Within HSE06, a Si vacancy near the SiO2/relaxed Si0.5Ge0.5(001) interface (d_int = 4.9 Å in Si0.5Ge0.5 (interface #2), 1NN shell: 2 Ge, 2 Si) (remark: one site in one model; one charge is only metastable; the defect moves or rebonds away from this site; a nearby site is lower; a lower state of another sort isn't counted; its rebonding leaves an atom further out short of a bond; this method missed its lab check; includes rebonding) is found to have a vertical level above valence band of Si0.5Ge0.5 (charge -1 to -2) of 0.92 eV, a vertical level above valence band of Si0.5Ge0.5 (charge -2 to -1) of 0.76 eV and a mass-weighted displacement ΔQ between the charge states (-1/-2) of 14.7 amu^½ Å.